First-principles data

Al4NAs3 in Amm2, no. 38, +1% biaxial strain in the (001) plane
functional: r²SCAN+D4
remark: doubtful: the average over energy may be far from the value at the Fermi level itself, and can even change the other way
electronic DOS in a window of about ±0.2 eV centered on the Fermi energy: 0.079 states/eV per atom

CuInSSe in I212121, no. 24, -2.25% uniaxial strain along [001]
functional: PBEsol
E_strain: 1.445 meV atom⁻¹
uniaxial tensile stress (negative in compression): -0.902 GPa

Y2GeO5 in Cmc21
functional: PBEsol
remark: without LO-TO splitting
highest Γ-point phonon frequency: 813 1/cm

LaYGaIn in F-43m, no. 216
functional: PET-OMAD-S (machine-learned potential)
average volume per atom: 26 Å3/atom

SnSiO4 in Cmmm, at 5 GPa
functional: HSE06
average volume per atom: 10 Å3/atom

Sc3In2GaN6 in P3m1, +1.12% shear strain between [1-100] and [0001]
functional: r2SCAN
min. optical phonon freq. at Γ (imag. as negative): 57.76 1/cm
mean electronic dielectric constant ε∞: 6.258
long-wavelength index of refraction (isotropic average): 2.502

Ta2WMoC2 in Pm, no. 6
functional: PET-OMat-S (machine-learned potential)
min. optical phonon freq. at Γ (imag. as negative): 121.4 1/cm

Pb3ZnS4 in P4/mmm, on the lattice of Pb3SnS4
functional: PBEsol
remark: without LO-TO splitting
highest Γ-point phonon frequency: 302 1/cm